Calculated properties

At the r2SCAN level, an O atom (bonded to 2 In and 1 Ga; 3.91 Å from the defect) at interstitial H (charge +1; as a hydroxyl; nearest metals Ga at 2.4 Å, Ga at 2.7 Å, In at 2.8 Å, In at 2.8 Å and In at 2.8 Å) in a-In-Ga-O (cation ratio In:Ga = 1:1) (remark: such values missed their lab check; a learned potential made the glass) shows a quadrupole coupling C_Q of ¹⁷O of 4.56 MHz and a field-gradient asymmetry η of 0.59.
According to r2SCAN, an O atom (bonded to 1 Ga and 2 Zn at 1.86 to 1.95 Å) in a-Ga-Zn-O (cation ratio Ga:Zn = 1:5) (pristine, quenched model 6) (remark: such values missed their lab check; a learned potential made the glass) has a quadrupole coupling C_Q of ¹⁷O of 4.49 MHz and a field-gradient asymmetry η of 0.63.